Computed values

[HSE06] beta-silicon nitride, C–O defect pair (C_Si–O_N), most stable configuration of each charge state (remark: the supercell may bias an open shell's anisotropy; not checked against measurements): (+1/0) charge transition level above the VBM at -1.5% hydrostatic volume change = 3.267 eV, (+1/0) charge transition level above the VBM at +1.5% hydrostatic volume change = 3.239 eV, CTL (+1/0) referenced to the valence band edge, -2% in-plane biaxial strain on (001) = 3.245 eV, CTL (+1/0) referenced to the valence band edge, +2% in-plane biaxial strain on (001) = 3.254 eV, thermodynamic transition level (+1/0) relative to the valence band maximum, uniaxial stress along [100] giving -1% strain, energetically preferred orientation = 3.247 eV, thermodynamic transition level (+1/0) relative to the valence band maximum, uniaxial stress along [100] giving +1% strain, energetically preferred orientation = 3.235 eV